Simulation summary

wurtzite GaN in P63mc, F on N's site next to a vacancy of Ga, charge +2, spin 3/2, about Cs symmetry, nucleus: Ga with 4 N at 1.93 to 1.94 Å, 1.93 Å from the atom with the most spin by DD-PBE0 on HSE06 geometries (remark: a state with opposed spins is lower; the ground state is unsure; the isotropic part lacks core polarization) → isotropic ⁶⁹Ga hyperfine coupling a -34.3 MHz, axial ⁶⁹Ga hyperfine coupling b (A∥ = a + 2b) -0.37 MHz
β-Ga2O3 in C2/m, interstitial O, charge -1, spin 1/2, about Ci symmetry, nucleus: Ga with 6 O at 1.87 to 2.11 Å, 3.43 Å from the atom with the most spin, mean of 2 alike by PBEsol on HSE06 geometries (remark: this charge is never the stable one; the isotropic part lacks core polarization) → isotropic ⁶⁹Ga hyperfine coupling a -18.8 MHz, axial ⁶⁹Ga hyperfine coupling b (A∥ = a + 2b) 1.15 MHz
InGaZnO4 in #10, W_In–V_Ga pair, Ga and Zn ordered in rows, charge +2, spin 1, on the In site with 6 O at a mean 2.19 Å, about C1 symmetry, nucleus: Ga with 5 O at 1.86 to 2.17 Å, 4.01 Å from the atom with the most spin by DD-PBE0 on HSE06 geometries (remark: the isotropic part lacks core polarization) → isotropic ⁶⁹Ga hyperfine coupling a -46.1 MHz, axial ⁶⁹Ga hyperfine coupling b (A∥ = a + 2b) -0.49 MHz
zinc-blende GaP, O_P, charge 0, spin 1/2, about C3v symmetry, nucleus: Ga with 1 O at 2.00 Å and 3 P at 2.36 to 2.40 Å, 3.74 Å from the atom with the most spin, mean of 3 alike by PBEsol on HSE06 geometries (remark: the isotropic part lacks core polarization) → isotropic ⁶⁹Ga hyperfine coupling a 89.6 MHz, axial ⁶⁹Ga hyperfine coupling b (A∥ = a + 2b) 6.99 MHz
diamond cubic Si in #227, Ga_Si–In_Si pair, charge -1, spin 1/2, about C3v symmetry, nucleus: Ga with 3 Si at 2.36 to 2.37 Å and 1 In at 2.68 Å, part of the defect and with the most spin by DD-PBE0 on HSE06 geometries (remark: the isotropic part lacks core polarization) → isotropic ⁶⁹Ga hyperfine coupling a 21.5 MHz, axial ⁶⁹Ga hyperfine coupling b (A∥ = a + 2b) 77.6 MHz
rutile TiO2 in P42/mnm, Ga on Ti's site, charge +1, spin 1, about Cs symmetry, nucleus: Ga with 6 O at 1.93 to 2.02 Å, part of the defect, 2.02 Å from the atom with the most spin by DD-PBE0 on HSE06 geometries (remark: the isotropic part lacks core polarization) → isotropic ⁶⁹Ga hyperfine coupling a -57.9 MHz, axial ⁶⁹Ga hyperfine coupling b (A∥ = a + 2b) -0.27 MHz
ZB GaAs, V_As, charge 0, spin 1/2, about Cs symmetry, nucleus: Ga with 4 As at 2.45 to 2.46 Å, 4.13 Å from the atom with the most spin by r2SCAN on HSE06 geometries (remark: this charge is never the stable one; the isotropic part lacks core polarization; in a test radical the isotropic part was over 25% off the all-electron value) → isotropic ⁶⁹Ga hyperfine coupling a 116 MHz, axial ⁶⁹Ga hyperfine coupling b (A∥ = a + 2b) 5.66 MHz